We ran DFT-PBEsol on rhombohedral Pt5Cu3 (space group R-3m, No. 166) and found that its formation enthalpy is -0.13 eV per atom. When monoclinic N2SI2 (space group P2_1/c, No. 14) is calculated with MS1 (remark: doubtful: it includes the strain energy of another functional's geometry), the formation enthalpy is 0.60 eV per atom.